Calculated properties

FeSiAl in I4mm, No. 107
functional: MGGAC
density of states within about 0.2 eV of the Fermi level: 0.163 states/eV per atom
mean Fermi velocity: 5.473 10⁵ m/s
spin polarisation near the Fermi level: 100 %
largest spin moment on one atom: 1.269 μB

Sc2MgGeO6 in P-6m2, No. 187
functional: HSE06
formation energy: -2.84 eV per atom

ZrPb5BaO8 in Immm, No. 71
functional: HSE06
density: 8.349 g/cm³
mean distance to the nearest neighbour: 2.374 Å
lattice constant a: 7.228 Å
lattice constant b: 7.392 Å
lattice constant c: 10.37 Å
mean distance from the Pb site to its 6 nearest neighbours: 2.608 Å

CoLa2MgC in P4/mmm, No. 123
functional: MACE-MPA-0 (machine-learned potential)
lowest optical phonon at the zone centre (negative if imaginary): -55.57 cm⁻¹